At the HISS level, O vacancy with added S near the amorphous Al$_2$O$_3$/amorphous InGaZnO$_4$ interface (z = 5.1 Å into amorphous Al$_2$O$_3$, with z = 0 at interface 1) (remark: one site in one model; a nearby site is lower; a lower state of another sort isn't counted; a lower structure may be missing; includes a wider rearrangement of the stack; not checked against measurements) shows a passivation reaction energy (negative if exothermic) exchanging atoms with orthorhombic S8 (Fermi level at mid-gap of amorphous InGaZnO4) of 0.06 eV and a passivation reaction energy (negative if exothermic) from H2S, releasing H2 (Fermi level at mid-gap of amorphous InGaZnO4) of 0.56 eV.

According to HSE06, a Si dangling bond (backed by three Si, a centre of the Pb family) with added S near the interface of (001) silicon with a Si$_4$O$_5$N$_2$ overlayer (0.9 angstroms inside the silicon from interface 1) (remark: one site in one model; the site was built around H, so may be tight; a lower structure may be missing; the passivant also bonds to other atoms; includes a wider rearrangement of the stack; not checked against measurements) has a passivation reaction energy (negative if exothermic) exchanging atoms with orthorhombic S8 (Fermi level at mid-gap of Si) of -0.65 eV and a passivation reaction energy (negative if exothermic) from H2S, releasing H2 (Fermi level at mid-gap of Si) of -0.22 eV.

At the r2SCAN level, oxygen vacancy with incorporated sulfur near the interface of amorphous SiO$_2$ on amorphous InGaZnO$_4$, model 2 (z = 3.2 Å into amorphous InGaZnO$_4$, with z = 0 at interface 1) (remark: one site in one model; a nearby site is lower; a lower state of another sort isn't counted; a lower structure may be missing; not checked against measurements) shows a passivation reaction energy (negative if exothermic) exchanging atoms with orthorhombic S8 (Fermi level at mid-gap of amorphous InGaZnO4) of -0.92 eV and a passivation reaction energy (negative if exothermic) from H2S, releasing H2 (Fermi level at mid-gap of amorphous InGaZnO4) of -0.64 eV.

According to HISS, O vacancy with added S near the amorphous HfO$_2$/amorphous In$_2$O$_3$ interface (z = 2.0 Å into amorphous HfO$_2$, with z = 0 at interface 1) (remark: one site in one model; a lower structure may be missing; not checked against measurements) has a passivation reaction energy (negative if exothermic) exchanging atoms with orthorhombic S8 (Fermi level at mid-gap of amorphous In2O3) of -1.90 eV and a passivation reaction energy (negative if exothermic) from H2S, releasing H2 (Fermi level at mid-gap of amorphous In2O3) of -1.40 eV.